* ordered RuSi₀.₇₅Ge₀.₂₅ (R3): HSE06 calculated band gap 0.7 eV